According to r2SCAN on PBEsol geometries, molybdenum solute on a ruthenium site at an edge ⟨a⟩ dislocation on the basal plane of Ru (P6_3/mmc) (Burgers vector b = 1/3⟨11-20⟩, dislocation line ∥ ⟨1-100⟩, glide plane (0001), defect spacing along the line 9.3 Å) (remark: this method missed its lab check in other metals) has a binding energy to the dislocation (positive = attractive) of 0.44 eV.

According to r2SCAN with semicore states, an In atom (bonded to 6 O at 2.13 to 2.32 Å) in non-crystalline In–Ga–Zn oxide with [In]:[Ga]:[Zn] = 3:1:2 (defect-free quenched configuration #1) (remark: such values missed their lab check, which had only other elements; a learned potential made the glass; the sign means little, as η is near 1) has an indium-115 quadrupolar coupling C_Q of 94 MHz.

According to optB88-vdW//r2SCAN+rVV10, the reaction MoCl5 → MoCl4* + Cl* at a full inhibitor layer of benzotriazole (bound by benzotriazole → C6H4N3* + ½ H2; 5.0 per nm²), less one molecule per cell, on clean (100) surface of TiN (1.78 nm² surface unit cell) (remark: not checked against measurements; the top may be a constrained point on the way into the layer) has a transition-state energy referenced to the reactants at infinite separation of 0.37 eV and a change in transition-state energy on inhibition, inhibited minus uninhibited, most favourable site on each surface of 5.44 eV.

At the DD-RSH-CAM level, Zr on the Si site (Zr_Si) in quartz (SiO2) (P3_221) (remark: a further charge may be stable; the carriers may be the host's own; a charge may not be stable) shows a highest stable charge state of 2 e.

According to r2SCAN+rVV10, Pca2₁ HfO2 with 12.5% Sc on cation sites, compensated by vacancies on 3.12% of O sites (one Hf28Sc4O62 quasi-random supercell as a single-domain (111) film, equibiaxial strain of +2%, Voigt axes set with 1 on the long axis and 3 on the polarization vector counted from the fluorite structure) (remark: not checked against measurements) has a piezoelectric tensor component e33 of -0.41 C/m², a piezoelectric tensor component e31 of -1.19 C/m², a piezoelectric tensor component e32 of -0.97 C/m², a piezoelectric tensor component e15 of -0.06 C/m² and a piezoelectric tensor component e24 of 0.76 C/m².

According to HSE06 on r2SCAN+rVV10 geometries, brookite TiO2:Pb (1 Pb_Ti + 1 V_O per 8 f.u.) (lowest-energy configuration found, zero stress) (remark: the same calculation in r2SCAN+rVV10 missed its lab check; the rutile cell is partly reconstructed; the brookite cell is partly reconstructed; these methods wrongly put other TiO2 phases below rutile; the brookite cell's phonons weren't tested) has an E − E_rutile of -32.1 meV per formula unit.

At the ωB97M(2)//PBE0-D3(BJ) level, the gas-phase reaction Sn(OtBu)2 → Sn(OtBu) + OtBu (remark: not checked against measurements) shows a BDE_298 of 354.1 kJ mol⁻¹.

At the harmonic transition-state theory on RPBE//rev-vdW-DF2 level, the reaction WCl5* + B* → WCl4* + BCl* on the W(110) surface (remark: the barrier may be far too high, as the path may not begin at the reactant's lowest pose; only an estimate, as no saddle converged) shows a log10 of the site-normalized forward rate constant in s⁻¹ at unit coverages, 200 °C of 5.6, a log10 of the site-normalized forward rate constant in s⁻¹ at unit coverages, 300 °C of 6.7, a log10 of the site-normalized forward rate constant in s⁻¹ at unit coverages, 400 °C of 7.5 and a log10 of the backward rate constant in site⁻¹ s⁻¹ at 300 °C and unit coverages of 2.1.

At the LAK on r2SCAN geometries level, an O atom (bonded to 4 Zn; 2.75 Å from the defect) at interstitial H (charge +1; as a hydroxyl; nearest metals Zn at 2.5 Å, Zn at 2.6 Å, In at 2.6 Å, In at 2.6 Å and In at 2.8 Å) in non-crystalline In–Ga–Zn oxide with [In]:[Ga]:[Zn] = 5:1:6 (remark: such values missed their lab check; a learned potential made the glass) shows a ¹⁷O quadrupole coupling C_Q (eQV_zz/h) of -2.63 MHz.

At the transition-state theory on rev-vdW-DF2//r2SCAN+rVV10 level, aniline adsorbed on amorphous HfO2 surface bearing 6.7 OH groups per nm² (at a gas pressure of 10 Pa, in a 1.19 nm² simulation cell) (remark: not checked against measurements; one patch of a glass that a learned potential made) shows a log10 of the equilibrium fractional coverage by the intact molecule at 250 °C, ignoring reactions of -3.7.

At the PBE0-D3(BJ)//ωB97X-D3(BJ) level, the reactant complex of the gas-phase reaction Mo(cyclo[CH2CHCHCHCHCHCH])(CO)2 + HOSiH2OSiH2OH → MoH(cyclo[CH2CHCHCHCHCHCH])(OSiH2OSiH2OH)(CO)2 (singlet; second reactant: a molecular model of a pair of neighbouring silanols; surface modeled: silica) (remark: not checked against measurements) shows an enthalpy change from the free reactants at 298 K of -121.4 kJ mol⁻¹.

At the B2GP-PLYP-D3(BJ)//ωB97X-D3(BJ) level, the dissociation of RuH2F2 into RuHF2 and H in the gas phase (remark: not checked against measurements) shows a ΔE_diss(0 K) of 2.35 eV.

According to ωB97M-V/SMD//B3LYP-D4, the conversion of H2O2 and SiH(SiH3)3 to H2O and SiH(SiH3)2(OSiH3) in an aqueous medium (1 molar in pure water, molecules treated as undissociated, explicit solvent omitted) (remark: checked against only a few measurements) has a ΔrG(25 °C) of -477.9 kJ mol⁻¹ and an electronic energy difference ΔEel (products minus reactants) of -492.1 kJ mol⁻¹.

According to r2SCAN-D4/SMD//B3LYP-D4 with no outer waters, the aqueous conversion of [GaCl5]²⁻ (trigonal bipyramidal, singlet) to [GaCl5(H2O)]²⁻ (octahedral, singlet) (water gained or lost referenced to the liquid) (remark: not checked against measurements) has a standard Gibbs free energy change at 25 °C of 21.9 kJ mol⁻¹.

At the HSE06 on r2SCAN geometries level, an O atom (bonded to 3 In and 1 Zn at 2.05 to 2.15 Å) in amorphous InGaZnO4 cooled from the melt at 3 K/ps (defect-free quenched configuration #8) (remark: such values missed their lab check; a learned potential made the glass) shows a ¹⁷O quadrupole coupling C_Q (eQV_zz/h) of -2.85 MHz.

According to r2SCAN + harmonic transition-state theory, a Ga dangling bond back-bonded to three N atoms near the interface of Si3N4 on the polar faces of Al0.25Ga0.75N (0.6 Å into the Al0.25Ga0.75N from interface 1, the metal face, (0001), of Al0.25Ga0.75N against Si3N4, total charge 0, reaction: among the atoms of Ga• + HF, a step that breaks Al-H and N-H and forms H-H) (remark: one path at one site in one model; a more direct path may be much lower; a carrier stays in the bands, so the reacting atoms have another charge; only H's modes are counted; no tunnelling; not checked against measurements) has a factor by which the forward reaction is faster with hydrogen than with deuterium at 125 °C of 2.7 and a factor by which the forward reaction is faster with hydrogen than with deuterium at 400 °C of 1.9.

According to CCSD(T)//ωB97X-D3(BJ), the gas-phase dissociative electron attachment e⁻ + SnCl2(NCMe) → SnCl(NCMe) + Cl⁻ (NCMe: acetonitrile) (remark: not checked against measurements) has a thermodynamic threshold energy at 0 K of 0.53 eV.

According to PBE0-D3(BJ)//ωB97X-D3(BJ), the reactant complex of the gas-phase oxidative addition Mo(CH2CHCH2)Cp(CO) + SiH2Cl2 → MoH(CH2CHCH2)(SiHCl2)Cp(CO) (singlet) (remark: not checked against measurements) has an enthalpy change from the free reactants at 298 K of -66.9 kJ mol⁻¹.

At the r2SCAN meta-GGA level, an O atom (bonded to 1 In and 2 Ga; 3.06 Å from the defect) at interstitial H (charge -1; as a hydroxyl; nearest metals Ga at 2.3 Å, Ga at 2.5 Å, In at 2.7 Å, Ga at 2.9 Å and In at 3.1 Å) in amorphous In-Ga-O with In:Ga = 1:2 (remark: such values missed their lab check; a learned potential made the glass; metals trap two of the electrons, and in HSE06 such forms are almost never as stable as charge +1) shows a ¹⁷O quadrupole coupling C_Q (eQV_zz/h) of 5.05 MHz and a quadrupolar asymmetry of 0.71.

At the PBE0-D3(BJ)//ωB97X-D3(BJ) level, the gas-phase dissociative electron attachment e⁻ + GaCl2(dmae) → GaCl2⁻ + dmae (dmae: 2-dimethylaminoethoxo) (remark: not checked against measurements) shows a thermodynamic threshold energy at 0 K of 1.52 eV.

According to r2SCAN-D4//ωB97X-D3(BJ), gas-phase negative ion formation via e⁻ + PF4 → PF3⁻ + F (remark: not checked against measurements) has a thermodynamic threshold energy at 0 K of 2.89 eV.

According to DFT (PBEsol), SrTiO3 (perovskite, 4 f.u. cell, 1 La in place of Sr, 1 Al in place of Ti) (lowest arrangement found, (111) film clamped to the lattice of SrRuO3, space group P1, pseudocubic axes a ≤ b ≤ c) (remark: not checked against measurements; functionals disagree on how polar it is; for one orientation of the dopants; the cell is polar, so this may be a frozen ferroelectric's response; omits the quantum motion that keeps real SrTiO3 non-polar; includes local shifts around the defects) has a P_ionic from formal oxidation states of 5.3 μC/cm².

According to ωB97X-D3(BJ), the gas-phase ligand exchange Al(CH3CH(CH3)O)(CH3)2 + AlCl3 → Al(CH3CH(CH3)O)(CH3)Cl + Al(CH3)Cl2 has an interatomic distance R(Al-Cl) of the newly created bond in the first product of 2.11 Å, a Mayer bond order of the new Al-Cl bond in the first product of 1.14, a Hirshfeld charge of Al in the first product of 0.60 e, a new Al–C bond length in the second product of 1.93 Å, a Mayer bond order (MBO) of the newly formed Al–C bond in the second product of 1.13 and a Hirshfeld charge on Al in the second product of 0.56 e.

According to r2SCAN meta-GGA, V_O near the a-Al2O3/a-InGaZn4O7 interface (z = 1.0 Å into a-InGaZn4O7 (z = 0 at interface 1), bonding neighbors: 1 Al, 2 Ga, 1 Zn) (remark: one site in one model; not converged with the cell's size; a lower structure may be missing; the same calculation in HSE06 missed its lab check) has an effective correlation energy U for defect charge q = +1 of -1.12 eV.

According to transition-state theory on r2SCAN+rVV10, one H2O molecule in hydrogenated amorphous carbon (a-C:H) with 36% H (modelled as C96H54) (at one cell's bottleneck, in a ring of 28 C atoms, centred 1.41 Å from the nearest atom of the undisturbed glass, closest contact H to C 1.91 Å) (remark: not checked against measurements; the glass is a bond-switching model; may hold only below about 10^3 Pa; for the intact gas, which may also react with the glass; uncertain by an order of magnitude or more; a real film may be far more permeable) has a log10 permeability coefficient (mol m⁻¹ s⁻¹ Pa⁻¹) for that cell at 25 °C, dilute gas of -32.3.

According to r2SCAN meta-GGA, Si on the Be site (Si_Be) in wurtzite BeO (net charge +2 e) has a distance of the silicon atom from its nominal lattice position of 0.02 Å.

At the harmonic transition-state theory on RPBE//rev-vdW-DF2 level, surface decomposition of CH3CH(CH3)OH* to CH3CH(CH3)O* + H* on the Al termination of Al3Ti(110) shows a log10 kf(200 °C) in s⁻¹ of 7.2, a log10 kf(300 °C) in s⁻¹ of 8.2, a log10 kf(400 °C) in s⁻¹ of 8.9, a log10 of the backward rate constant in site⁻¹ s⁻¹ at 300 °C and unit coverages of 2.6 and a reactive sticking coefficient at 300 °C (log10) of -6.8.

According to rev-vdW-DF2, the reaction Ni(Me-amd)* + H* → Ni* + HMe-amd* on Ni/Si-terminated NiSi(111) (HMe-amd: N,N'-dimethylacetamidine, Me-amd: N,N'-dimethylacetamidinate) (remark: this method puts whole depositions too far uphill) has a reaction energy with each species adsorbed separately of 0.25 eV.

At the r2SCAN+rVV10 level, Ti substituting for Zr at the 180° domain wall on (010) in ferroelectric orthorhombic (Pca2_1) ZrO2 (same tetragonal distortion in both domains, no polar-layer offset, q = 0, defect at nonpolar parent coordinates (0, 0, 0), 54 Å² of DW per defect) shows a min. Ti bond length (most stable DW site) of 1.87 Å, a Bader partial charge of the titanium atom at its most favorable site at the domain wall of 2.36 e, a smallest Ti bond length, lower-energy domain of 1.86 Å and a Bader charge of Ti in its preferred domain of 2.36 e.

At the HSE06 hybrid DFT level, a normal near-interface Si-Si bond with Cl introduced at the site in model 2 of the SiO2/Si(001) stack (1.9 Å from interface 1 on the Si side) (remark: one site in one model; this method missed its lab check) shows a 29Si isotropic hyperfine interaction at the main spin-bearing atom, charge state 0 of -474.6 MHz.

According to ωB97M-V//r2SCAN+rVV10, the reaction (O)2TiCl2* + H2O → (O)2TiCl(OH)* + HCl (co-reactant's ligand exchange; following O-H* + TiCl4 → O-TiCl3* + HCl and then O-H* + O-TiCl3* → (O)2TiCl2* + HCl; the grafted Ti is bonded to two O of the surface) on hydroxylated anatase TiO2(001) with 4.7 terminal OH/nm² (surface cell area 1.28 nm²) (remark: not checked against measurements) has a binding energy before reaction (negative if bound) of -0.63 eV, a reaction energy from separated reactants to separated products of 0.18 eV, a reaction energy ΔE, separated reactants → adsorbed products (before desorption) of -0.09 eV and an energy needed to release the adsorbed product into the gas phase of 0.27 eV.

At the B3LYP-D4/C-PCM with no outer waters level, [Ce(C6H4O2)(H2O)7]⁺ in aqueous solution (tricapped trigonal prismatic, doublet, ligand bound by 2 phenolic O; ligand, in any protonation state: catecholate) shows a shortest bond length from Ce to the ligand's phenolic O of 2.397 Å, a longest bond length from Ce to the ligand's phenolic O of 2.417 Å, a minimum Ce–O(H2O) bond distance of 2.625 Å and a longest Ce–water bond distance of 2.728 Å.